formula	symmetry	system	theory	remark	result
added oxygen atom in amorphous W36Si14N50	-	avg. over cells, w/o tunneling	PBEsol + harmonic transition-state theory on rescaled r2SCAN geometries and vibrations	not checked against measurements; for H in metallic glasses such barriers are mostly above the measured ones; a learned potential made the glass; may be off by several orders of magnitude	log₁₀(D/m² s⁻¹) at 25 °C -60.6; log₁₀(D/m² s⁻¹) at 100 °C -49.8; log₁₀(D/m² s⁻¹) at 400 °C -30.5
added oxygen atom in amorphous Mo2C	-	avg. over cells, w/o tunneling	r2SCAN + harmonic transition-state theory	not checked against measurements; for H in metallic glasses such barriers are mostly above the measured ones; a learned potential made the glass; may be off by several orders of magnitude	log₁₀(D/m² s⁻¹) at 25 °C -47.0; log₁₀(D/m² s⁻¹) at 100 °C -38.9; log₁₀(D/m² s⁻¹) at 400 °C -24.6
ruthenium silicide RuSi	Pm-3m	diffusion of interstitial oxygen	r2SCAN+rVV10 + harmonic transition-state theory on rescaled r2SCAN geometries and vibrations	not checked against measurements; most of the impurity would be trapped at vacancies, so a measured diffusivity would be lower; reaching this path from the most stable site may cost more	log₁₀ D (D in m²/s) at 100 °C -14.6; log₁₀ D (D in m²/s) at 400 °C -11.3; log₁₀ D (D in m²/s) at 800 °C -9.7; activation energy for diffusion from the Arrhenius slope at 400 °C 0.55 eV; log₁₀ of the diffusivity prefactor in m²/s at 400 °C -7.2
Hf	P6_3/mmc	diffusion of interstitial hydrogen, over-barrier hopping only, along the fastest axis, only slightly anisotropic	RPBE + harmonic transition-state theory on rescaled r2SCAN geometries and vibrations	the same calculation in r2SCAN missed its lab check on activation energies	log₁₀ D (D in m²/s) at 100 °C -11.8; log₁₀ D (D in m²/s) at 400 °C -9.2; log₁₀ D (D in m²/s) at 800 °C -8.1; activation energy for diffusion from the Arrhenius slope at 400 °C 0.42 eV; log₁₀ of the diffusivity prefactor in m²/s at 400 °C -6.1